First-principles data

At the detailed balance with unit sticking on rev-vdW-DF2 level, adsorbed AlClI2 on Al/Ir-terminated IrAl(110) (remark: this method missed its lab check on binding energies) shows a log10 of the desorption rate constant in s⁻¹ at 200 °C of -16.0, a log10 of the desorption rate constant in s⁻¹ at 300 °C of -10.3 and a log10 of the desorption rate constant in s⁻¹ at 400 °C of -6.2. At the optB88-vdW//r2SCAN+rVV10 level, the reaction N-H* + HfCp2Me2 → N-Hf(C5H5)2Me* + CH4 (HfCp2Me2 = bis(cyclopentadienyl)dimethylhafnium) on amorphous Si3N4 with 4.3 NH2 and 4.3 NH per nm² (1.16 nm² cell) (remark: r2SCAN+rVV10 missed its lab check on barriers; its edge-sharing tetrahedra may be unusually reactive; one patch of a glass that a learned potential made; the slab has a lower form) shows an activation barrier from the adsorbed state of 0.94 eV and a transition-state level, with the zero of energy at the separated reactants of -0.04 eV.